1. Sr2MgRh4Bi3 (P-4m2): DFT (r2SCAN) spectral reflectance R(λ) at 450 nm 48 %, spectral reflectance R(λ) at 550 nm 54 %, spectral reflectance R(λ) at 633 nm 56 %, spectral reflectance R(λ) at 650 nm 55 %
2. MnCuSb2 (Amm2, #38): DFT (r2SCAN) calculated bandgap energy 0.00 eV
3. WPt2Zn (P4/mmm, #123): DFT (r2SCAN) resistivity × MFP, worst axis 13.6 ×10⁻¹⁶ Ω m²
4. Bi3InS6 (Cmc21, #36): r²SCAN+rVV10 shifted to the HSE06 gap n∞ 3.27, high-frequency relative permittivity 10.7, refractive index at a wavelength of 589 nm 3.98, birefringence in the long-wavelength limit 0.073, double refraction for 589 nm light 0.128, direct absorption onset at α = 1 μm⁻¹ 2.24 eV